DFT results

Formula & Symmetry & Method & Wavelength of the dip in R(λ) [nm] & Reflectivity at the dip [%] \\
\hline
TaTe$_{3}$ & #63 & r2SCAN+rVV10 & 700 & 40 \\
Ca$_{2}$Cu$_{3}$Ge$_{4}$Rh & #115 & r²SCAN & 430 & 38 \\